Simulation summary

At the B2GP-PLYP-D3(BJ)//ωB97X-D3(BJ) level, the gas-phase dissociative ionization e⁻ + InCl(NEt2) → In(NEt2)⁺ + Cl + 2 e⁻ (remark: not checked against measurements) shows a 0 K thermochemical threshold energy of 9.12 eV. At the r²SCAN-D4//ωB97X-D3(BJ) level, the gas-phase dissociative ionization e⁻ + Ta(OMe)5 → Ta(OMe)4 + OCH3⁺ (rearranged) + 2 e⁻ (remark: not checked against measurements) shows a 0 K thermochemical threshold energy of 11.72 eV. According to B2GP-PLYP-D3(BJ)//ωB97X-D3(BJ), the gas-phase dissociative electron attachment e⁻ + GeCl3(NH2) → GeCl2(NH2) + Cl⁻ (remark: not checked against measurements) has a 0 K thermochemical threshold energy of 0.33 eV. According to r²SCAN-D4//ωB97X-D3(BJ), the gas-phase dissociative ionization e⁻ + W(CO)4(SMe2) → W(CO)3(SMe2)⁺ + CO + 2 e⁻ (remark: not checked against measurements) has a 0 K thermochemical threshold energy of 9.44 eV. According to PBE0-D3(BJ)//ωB97X-D3(BJ), the gas-phase ion-pair formation e⁻ + NHCl → NCl⁺ + H⁻ + e⁻ (remark: not checked against measurements) has a 0 K thermochemical threshold energy of 13.64 eV. At the PBE0-D3(BJ)//ωB97X-D3(BJ) level, the gas-phase dissociative electron attachment e⁻ + AlH(NEtMe) → AlH⁻ + NEtMe (remark: not checked against measurements) shows a 0 K thermochemical threshold energy of 2.16 eV. At the B2GP-PLYP-D3(BJ)//ωB97X-D3(BJ) level, the electron-induced dipolar dissociation of gaseous AlOBr into O⁻ and AlBr⁺ (remark: not checked against measurements) shows a 0 K thermochemical threshold energy of 11.98 eV. At the CCSD(T)//ωB97X-D3(BJ) level, the gas-phase dissociative electron attachment e⁻ + Zr(NH2)2(NMe2) → Zr(NH2)(NMe2) + NH2⁻ (remark: not checked against measurements; a ground state's spin is unsure) shows a 0 K thermochemical threshold energy of 3.79 eV. According to B2GP-PLYP-D3(BJ)//ωB97X-D3(BJ), the appearance of O⁺ from gaseous TeO2Br under electron impact (co-products: TeOBr + 2 e⁻) (remark: not checked against measurements) has a 0 K thermochemical threshold energy of 16.00 eV. According to CCSD(T)//ωB97X-D3(BJ), the gas-phase dissociative ionization e⁻ + SbH2Ph → SbH2 + Ph⁺ + 2 e⁻ (remark: not checked against measurements) has a 0 K thermochemical threshold energy of 11.06 eV. According to r²SCAN-D4//ωB97X-D3(BJ), the gas-phase dissociative electron attachment e⁻ + Zr(NH2)2 → Zr(NH2) + NH2⁻ (remark: not checked against measurements; a ground state's spin is unsure) has a 0 K thermochemical threshold energy of 3.74 eV. According to r²SCAN-D4//ωB97X-D3(BJ), the gas-phase dissociative ionization e⁻ + HfCl(OEt) → Hf(OEt)⁺ + Cl + 2 e⁻ (remark: not checked against measurements; the spin-orbit correction may lower a closed shell slightly too much) has a 0 K thermochemical threshold energy of 11.29 eV.